Simulation summary

Within DFT (PBEsol), N diffusion in bulk Ir (remark: the same calculation in r2SCAN missed its lab check) is found to have an E_a (diffusion, incl. any defect formation) of 2.11 eV.

Within RPBE, Ti diffusion along the Σ13 (31-40)[0001] symmetric tilt grain boundary in hcp Ru (remark: the same calculation in r2SCAN missed its lab check) is found to have a sum of migration energy along [0001] and any defect formation energy of 2.98 eV and a sum of migration energy along [5-720] and any defect formation energy of 3.12 eV.